## Li$_3$ScBi$_2$ (P$\bar{3}$m1, #164)
r2SCAN results
remark: without LO-TO splitting
highest optical phonon frequency at Γ: 386 1/cm

## InGa2P3 (P3m1), +0.8% biaxial strain in the (0001) plane
r2SCAN results
cell volume per atom: 22.3 Å3/atom